DFT results

[r²SCAN] Ca3Ag3As2Sb (space group P-62m): bulk modulus K = 64 GPa
[r²SCAN] hexagonal Zr6RuSi2 (zirconium ruthenium silicide) (space group P-62m, no. 189): bulk modulus K = 127 GPa
[PET-OMat-S (machine-learned potential)] AgLi8 (space group I4/mmm): bulk modulus K = 17 GPa
[r²SCAN] Au3Mg (space group I4/mmm): bulk modulus K = 126 GPa
[MACE-MPA-0 (machine-learned potential)] tetragonal Mn-Au-Sn compound MnAu14Sn (space group P4/mmm, no. 123): bulk modulus K = 120 GPa
[SevenNet-0 (machine-learned potential)] hexagonal K2NaP (potassium sodium phosphide) (space group P6_3/mmc, no. 194): bulk modulus K = 19 GPa
[PET-OMat-S (machine-learned potential)] orthorhombic Sc2MnCuSi4 (scandium manganese copper silicide) (space group Amm2, no. 38): bulk modulus K = 106 GPa
[GGA-PBEsol] trigonal Cd5ZnS2Te4 (space group P3m1, no. 156): bulk modulus K = 47 GPa
[SevenNet-l3i5 (machine-learned potential)] monoclinic Mo2WIn3O12 (molybdenum tungsten indium oxide) (space group C2/m, no. 12): bulk modulus K = 172 GPa
[GGA-PBEsol] tetragonal Mg-Al compound MgAl3 (space group I4/mmm, no. 139), in the unit cell of VAl3: bulk modulus K = 146 GPa
[PET-OMat-S (machine-learned potential)] Cu2CdPbS3Te (space group Cm): bulk modulus K = 53 GPa
[PET-OMat-S (machine-learned potential)] tetragonal Hf-Ti-Ir-Zn compound HfTiIr4Zn2 (space group I4mm, no. 107): bulk modulus K = 207 GPa
[GGA-PBEsol] trigonal BaSnV2O8 (barium tin vanadium oxide) (space group P-3m1, no. 164), in the unit cell of BaTiV2O8: bulk modulus K = 93 GPa
[GGA-PBEsol] tetragonal Sc-Zr-Cd compound Sc4ZrCd5 (space group P4/mmm, no. 123): bulk modulus K = 81 GPa
[MACE-MPA-0 (machine-learned potential)] tetragonal Li-Nb-Pt compound LiNbPt2 (space group P4/mmm, no. 123): bulk modulus K = 130 GPa
[GGA-PBEsol] monoclinic NaInAs (sodium indium arsenide) (space group C2/m, no. 12): bulk modulus K = 30 GPa
[BLYP] cubic Ag3TlTiS4 (silver thallium titanium sulfide) (space group P-43m, no. 215): bulk modulus K = 27 GPa
[HSE] ScTi2B6 (space group P6/mmm): bulk modulus K = 246 GPa
[rev-vdW-DF2] MgAt2 (space group P-3m1): bulk modulus K = 17 GPa
[GGA-PBEsol] tetragonal Lu-Li-Sn compound LuLiSn2 (space group P4/nmm, no. 129): bulk modulus K = 54 GPa
[HSE] monoclinic CuTi2Te4 (copper titanium telluride) (space group C2/m, no. 12): bulk modulus K = 51 GPa
[r²SCAN] trigonal CsHgScCl6 (cesium mercury scandium chloride) (space group P312, no. 149): bulk modulus K = 16 GPa
[BEEF-vdW] trigonal CaZrTeO6 (space group P312, no. 149): bulk modulus K = 90 GPa
[LDA] CsZnBi (space group P4/nmm): bulk modulus K = 21 GPa